Calculated properties

r2SCAN-D4/SMD//B3LYP-D4 predicts that the aqueous cleavage of the Si-O bond of SiF2-O in the ring SiF2O(SiH2O)3 (a cluster model of SiO2) by F⁻ (1 M etchant, 3 more waters treated explicitly, associative channel) (remark: this method missed its lab check; in ωB97M-V/SMD it lies below a neighboring minimum, so is no barrier from that side) has a ΔG‡(TS1) vs. separated reactants (Si–F formation, 25 °C) of 12.4 kJ/mol.
r2SCAN-D4/SMD//B3LYP-D4 predicts that the aqueous cleavage of the Si-O bond of Si(OH)3-OSiH3 (a cluster model of SiO2) by water (6 further explicit waters, in pure water, associative path) (remark: this method missed its lab check; in ωB97M-V/SMD it lies below a neighboring minimum, so is no barrier from that side) has a Gibbs free energy difference ΔG at 25 °C of transition state 1 (Si-O formation accompanied by H transfer) with respect to the sum of the isolated reactants of 50.6 kJ/mol, a Gibbs energy ΔG of transition state 2 (transfer of hydrogen) relative to the infinitely separated reactants at 25 °C of 62.2 kJ/mol and a Gibbs energy ΔG of the Si–O bond-breaking transition state TS3 at 25 °C referenced to infinitely separated reactants of 67.3 kJ/mol.